Calculated properties

When CoN (F-43m) (under biaxial strain of +2% in the (110) plane, other dimensions fixed) is calculated with DFT (PBEsol), the density of states within about 0.2 eV of the Fermi level is 0.750 states/eV per atom, the mean Fermi velocity is 4.828 10⁵ m/s, the energy relative to the unstrained cell is 12.09 meV/atom and the mean in-plane stress, positive in tension is 10.92 GPa.
When Mg2PdCu3 (R-3m) is calculated with TASK, the density of states within about 0.2 eV of the Fermi level is 0.286 states/eV per atom.
We ran TM on 1T-NbSe2 and found that its density of states within about 0.2 eV of the Fermi level is 0.606 states/eV per atom and its mean Fermi velocity is 4.544 10⁵ m/s.
We ran rev-vdW-DF2 on TaTi2S4Se2 (P3m1) and found that its density of states within about 0.2 eV of the Fermi level is 0.614 states/eV per atom.
We ran HSE06 hybrid DFT on WAs2 (C2/m) (+2.4% biaxial strain in the (100) plane) and found that its density of states within about 0.2 eV of the Fermi level is 0.231 states/eV per atom.
We ran AM05 on Hf2TaGe6 (C222) and found that its density of states within about 0.2 eV of the Fermi level is 0.290 states/eV per atom.
When PdAgZnAl (F-43m) is calculated with DFT (PBEsol), the density of states within about 0.2 eV of the Fermi level is 0.273 states/eV per atom, the mean Fermi velocity is 12.12 10⁵ m/s, the shear modulus (Hill average) is 37.99 GPa, the Young's modulus (Hill average) is 104.7 GPa, the elastic constant C11 is 159.2 GPa and the elastic constant C12 is 134.8 GPa.
When TaNbW2 (Fm-3m) is calculated with SCAN, the density of states within about 0.2 eV of the Fermi level is 0.625 states/eV per atom and the mean Fermi velocity is 7.678 10⁵ m/s.
When Co3Ni7 (C2/m) is calculated with OFR2, the density of states within about 0.2 eV of the Fermi level is 1.157 states/eV per atom, the spin polarisation near the Fermi level is -73.91 % and the largest spin moment on one atom is 1.754 μB.
When FeSc2Si2 (Immm) is calculated with vdW-DF-cx, the density of states within about 0.2 eV of the Fermi level is 0.676 states/eV per atom.
We ran r2SCAN meta-GGA on Au5Al (P4/mmm) (-0.8% biaxial strain in the (001) plane) and found that its density of states within about 0.2 eV of the Fermi level is 0.268 states/eV per atom and its mean in-plane stress, positive in tension is -0.991 GPa.
We ran LDA+SOC on SnGeTe3 (P-31m) (under biaxial strain of -3% in the (0001) plane, other dimensions fixed) and found that its density of states within about 0.2 eV of the Fermi level is 0.337 states/eV per atom.
When D019 Fe3Ga (under biaxial strain of +3% in the (0001) plane, other dimensions fixed) is calculated with r2SCAN meta-GGA, the density of states within about 0.2 eV of the Fermi level is 0.589 states/eV per atom, the spin polarisation near the Fermi level is -25.74 % and the largest spin moment on one atom is 2.611 μB. In the lab, unstrained Fe3Ga (Fm-3m) shows an ordered moment of 1.5 μB (for Fe, 298 K, site A).
When InTiTe2 (P4/mmm) is calculated with DFT-LDA, the density of states within about 0.2 eV of the Fermi level is 1.224 states/eV per atom, the mean Fermi velocity is 2.880 10⁵ m/s, the spin polarisation near the Fermi level is 61.69 % and the largest spin moment on one atom is 1.278 μB.
We ran HSE06 hybrid DFT on Y4NO3 (Pm-3m) and found that its density of states within about 0.2 eV of the Fermi level is 0.228 states/eV per atom, its shear modulus (Hill average) is 107.0 GPa, its Young's modulus (Hill average) is 264.8 GPa, its elastic constant C11 is 355.5 GPa, its elastic constant C12 is 74.09 GPa and its elastic constant C44 is 89.04 GPa.
We ran v2-sregTM on Mn3Si (Fm-3m) (+1% uniaxial strain along [111], other dimensions held) and found that its density of states within about 0.2 eV of the Fermi level is 0.544 states/eV per atom, its mean Fermi velocity is 2.469 10⁵ m/s, its spin polarisation near the Fermi level is -65.65 % and its largest spin moment on one atom is 1.466 μB. Experimentally, unstrained Mn3Si (D0_3, Fm-3m) has an ordered moment of 0.19 μB (for Mn, 4.2 K, B/D sites).